DFT results

| Crystal | System | Method | Remark | Result |
|---|---|---|---|---|
| an extra Ar atom in amorphous Ta36Si14N50 | mean over cells, without zero-point energy | RPBE on rescaled r²SCAN geometries | not checked against measurements; one hop may have a higher saddle; the chain of hops may not join up in DFT; leaves out a cell with no converged saddle; for H in metallic glasses such barriers are mostly above the measured ones; a learned potential made the glass | Ea,perm per atom (Ar gas reference) 8.06 eV |
| additional B atom in a-Ta4N5 | averaged over cells, excluding ZPE | PBEsol on rescaled r²SCAN geometries | not checked against measurements; the chain of hops may not join up in DFT; for H in metallic glasses such barriers are mostly above the measured ones; a learned potential made the glass | activation energy of permeation per atom, relative to α-rhombohedral B 2.07 eV |
| an extra B atom in amorphous Ti37Al27C36 | in one cell, at the highest saddle of the easiest endless path, with nearby atoms Al 2.01, Al 2.03, Al 2.20, Al 2.29, Ti 2.29 Å away, without zero-point energy | DFT (r2SCAN) | not checked against measurements; for H in metallic glasses such barriers are mostly above the measured ones; a learned potential made the glass | activation energy of permeation per atom, relative to α-rhombohedral B 1.70 eV |
| an extra Cl atom in amorphous Ir45Ta55 | in one cell, at the highest saddle of the easiest endless path, with nearby atoms Ta 2.35, Ir 2.38, Ta 2.38, Ta 2.39, Ir 2.50, Ta 2.91 Å away, without zero-point energy | PBEsol on rescaled r²SCAN geometries | not checked against measurements; for H in metallic glasses such barriers are mostly above the measured ones; a learned potential made the glass | per-atom activation energy of the permeation coefficient with Cl2 gas as the reference state 2.57 eV |
| additional F atom in a-Cu50Ta50 | in one cell, at the highest saddle of the easiest endless path, with nearby atoms Cu 2.05, Ta 2.06, Cu 2.38 Å away, without zero-point energy | DFT (r2SCAN) | not checked against measurements; for H in metallic glasses such barriers are mostly above the measured ones; a learned potential made the glass | per-atom activation energy of the permeation coefficient with F2 gas as the reference state -1.11 eV; diffusion activation energy 1.19 eV |
| additional F atom in a-Ta75Si25 | single cell, highest saddle of the easiest percolating path, local environment Ta(2.08), Ta(2.11), Ta(2.16), Ta(2.63) Å, no ZPE | DFT (r2SCAN) | not checked against measurements; for H in metallic glasses such barriers are mostly above the measured ones; a learned potential made the glass | per-atom activation energy of the permeation coefficient with F2 gas as the reference state -0.66 eV; diffusion activation energy 1.68 eV |
| an extra O atom in amorphous Ru50Zr50 | mean over cells, without zero-point energy | PBEsol on rescaled r²SCAN geometries | not checked against measurements; for H in metallic glasses such barriers are mostly above the measured ones; a learned potential made the glass | permeation activation energy EP per atom relative to O2 gas in its triplet state -2.73 eV |
| additional Cl atom in a-W2C | in one cell, at the highest saddle of the easiest endless path, with nearby atoms W 2.28, W 2.35, W 2.35, W 2.40, C 2.41, C 2.48, W 2.88 Å away, without zero-point energy | PBEsol on rescaled r²SCAN geometries | not checked against measurements; for H in metallic glasses such barriers are mostly above the measured ones; a learned potential made the glass | per-atom activation energy of the permeation coefficient with Cl2 gas as the reference state 4.78 eV |
| additional O atom in a-NbN | single cell, highest saddle of the easiest percolating path, local environment Nb(1.97), Nb(2.06), Nb(2.10), Nb(2.35) Å, no ZPE | RPBE on rescaled r²SCAN geometries | not checked against measurements; for H in metallic glasses such barriers are mostly above the measured ones; a learned potential made the glass | permeation activation energy EP per atom relative to O2 gas in its triplet state -0.70 eV |
| additional Br atom in a-Ti37Al27C36 | in one cell, at the highest saddle of the easiest endless path, with nearby atoms Al 2.44, Al 2.53, Ti 2.55, Ti 2.56, Ti 2.86, Ti 3.25 Å away, without zero-point energy | RPBE on rescaled r²SCAN geometries | not checked against measurements; the chain of hops may not join up in DFT; for H in metallic glasses such barriers are mostly above the measured ones; a learned potential made the glass | per-atom activation energy of the permeation coefficient with Br2 gas as the reference state 2.90 eV |
| additional H atom in a-Ru70Ta30 | single periodic cell, highest barrier point of the easiest cell-spanning diffusion path, surrounded by Ru at 1.68 Å, Ta at 1.93 Å, Ta at 1.94 Å, static energies without ZPE | PBEsol on rescaled r²SCAN geometries | the same calculation in r2SCAN missed its lab check on diffusion barriers; for H in metallic glasses such barriers are mostly above the measured ones; a learned potential made the glass | per-atom activation energy of the permeation coefficient with H2 gas as the reference state 0.26 eV; diffusion activation energy 0.53 eV |
| an extra O atom in amorphous Cu50Zr50 | in one cell, at the highest saddle of the easiest endless path, with nearby atoms Zr 2.04, Zr 2.05, Zr 2.06, Cu 2.07 Å away, without zero-point energy | RPBE on rescaled r²SCAN geometries | not checked against measurements; for H in metallic glasses such barriers are mostly above the measured ones; a learned potential made the glass | permeation activation energy EP per atom relative to O2 gas in its triplet state -3.27 eV; diffusion activation energy 1.68 eV |
| an extra H atom in amorphous Ru72B28 | in one cell, at the highest saddle of the easiest endless path, with nearby atoms Ru 1.67, Ru 1.69, Ru 1.75 Å away, without zero-point energy | RPBE on rescaled r²SCAN geometries | the same calculation in r2SCAN missed its lab check on diffusion barriers; for H in metallic glasses such barriers are mostly above the measured ones; a learned potential made the glass | per-atom activation energy of the permeation coefficient with H2 gas as the reference state 0.81 eV; diffusion activation energy 0.53 eV |
| additional N atom in a-Ru70Ta30 | in one cell, at the highest saddle of the easiest endless path, with nearby atoms Ru 1.97, Ru 2.00, Ru 2.01, Ru 2.09, Ta 2.13, Ta 2.59 Å away, without zero-point energy | DFT (r2SCAN) | not checked against measurements; for H in metallic glasses such barriers are mostly above the measured ones; a learned potential made the glass | per-atom activation energy of the permeation coefficient with N2 gas as the reference state 0.83 eV |
| additional Br atom in a-Ru50Ta50 | in one cell, at the highest saddle of the easiest endless path, with nearby atoms Ru 2.33, Ta 2.39, Ta 2.50, Ru 2.61, Ru 2.71, Ta 2.74, Ta 2.77, Ta 2.85 Å away, without zero-point energy | PBEsol on rescaled r²SCAN geometries | not checked against measurements; the chain of hops may not join up in DFT; for H in metallic glasses such barriers are mostly above the measured ones; a learned potential made the glass | per-atom activation energy of the permeation coefficient with Br2 gas as the reference state 3.62 eV |
| additional Cl atom in a-Ta50Si20N30 | in one cell, at the highest saddle of the easiest endless path, with nearby atoms Ta 2.24, Si 2.40, Ta 2.41, N 2.51, Ta 2.54 Å away, without zero-point energy | DFT (r2SCAN) | not checked against measurements; for H in metallic glasses such barriers are mostly above the measured ones; a learned potential made the glass | per-atom activation energy of the permeation coefficient with Cl2 gas as the reference state 4.28 eV |
| additional F atom in a-WN | averaged over cells, excluding ZPE | RPBE on rescaled r²SCAN geometries | not checked against measurements; a cell of the glass isn't fully settled; the settled glass's own saddles weren't calculated, which makes the barrier unsure; for H in metallic glasses such barriers are mostly above the measured ones; a learned potential made the glass | per-atom activation energy of the permeation coefficient with F2 gas as the reference state 0.46 eV |
| an extra F atom in amorphous W4N | mean over cells, without zero-point energy | PBEsol on rescaled r²SCAN geometries | not checked against measurements; an unconverged hop may be higher; a cell of the glass isn't fully settled; the settled glass's own saddles weren't calculated, which makes the barrier unsure; for H in metallic glasses such barriers are mostly above the measured ones; a learned potential made the glass | per-atom activation energy of the permeation coefficient with F2 gas as the reference state 0.42 eV |
| additional Cl atom in a-Al60Ti40 | single periodic cell, highest barrier point of the easiest cell-spanning diffusion path, surrounded by Al at 2.24 Å, Ti at 2.35 Å, Ti at 2.42 Å, static energies without ZPE | RPBE on rescaled r²SCAN geometries | not checked against measurements; for H in metallic glasses such barriers are mostly above the measured ones; a learned potential made the glass | per-atom activation energy of the permeation coefficient with Cl2 gas as the reference state 1.64 eV |
| additional H atom in a-W36Si14N50 | in one cell, at the highest saddle of the easiest endless path, with nearby atoms N 1.26, W 1.84, N 2.20 Å away, without zero-point energy | DFT (r2SCAN) | not checked against measurements; for H in metallic glasses such barriers are mostly above the measured ones; a learned potential made the glass | per-atom activation energy of the permeation coefficient with H2 gas as the reference state 1.20 eV; diffusion activation energy 1.67 eV |
| additional C atom in a-Mo2C | in one cell, at the highest saddle of the easiest endless path, with nearby atoms Mo 1.91, Mo 1.98, Mo 2.14, Mo 2.15, C 2.18 Å away, without zero-point energy | RPBE on rescaled r²SCAN geometries | not checked against measurements; exchange with the host's own atoms wasn't searched, and may be easier; for H in metallic glasses such barriers are mostly above the measured ones; a learned potential made the glass | activation energy of permeation per atom, from diamond 2.12 eV; diffusion activation energy 2.64 eV |
| additional N atom in a-Ti35Al15N50 | averaged over cells, excluding ZPE | DFT (r2SCAN) | not checked against measurements; an unconverged hop may be higher; exchange with the host's own atoms wasn't searched, and may be easier; for H in metallic glasses such barriers are mostly above the measured ones; a learned potential made the glass | per-atom activation energy of the permeation coefficient with N2 gas as the reference state 1.14 eV; diffusion activation energy 3.36 eV |
| additional S atom in a-Ru50Ta50 | in one cell, at the highest saddle of the easiest endless path, with nearby atoms Ru 2.30, Ta 2.32, Ta 2.34, Ta 2.41, Ru 2.64, Ta 2.66, Ta 2.89 Å away, without zero-point energy | RPBE on rescaled r²SCAN geometries | not checked against measurements; for H in metallic glasses such barriers are mostly above the measured ones; a learned potential made the glass | permeation activation energy EP per atom relative to S2 gas in its triplet state 0.69 eV; diffusion activation energy 1.96 eV |
| an extra F atom in amorphous Ta50Si20N30 | in one cell, at the highest saddle of the easiest endless path, with nearby atoms Ta 2.02, Si 2.27, Ta 2.36, Ta 2.50 Å away, without zero-point energy | DFT (r2SCAN) | not checked against measurements; for H in metallic glasses such barriers are mostly above the measured ones; a learned potential made the glass | per-atom activation energy of the permeation coefficient with F2 gas as the reference state -0.84 eV |